[DFT-r2SCAN] InMn2GaO6 in R3, point defect F_{O} (3-fold site), 1 in 24: total spin magnetic moment of the cell = 33 μB, maximum spin magnetic moment on a single atom = 4.175 μB
[DFT-r2SCAN] SnSe (tin selenide) in I4/mmm: calculated Eg = 0.0 eV; vs experiment: SnSe (Pnma): band gap 0.86 eV (300 K, indirect)
[PET-OMat-S (machine-learned potential)] LuSc3C3 in Cc: transverse sound velocity vt of the polycrystalline aggregate = 2.841 km s⁻¹, elastic Debye temperature θD = 388.9 K
[vdW-DF2] LaSc2Zn in P4/mmm, neutral point defect V_{La}, 32-atom cell, from the pure elements (remark: doubtful: it includes the strain energy of another functional's geometry): formation energy E_f = 0.9 eV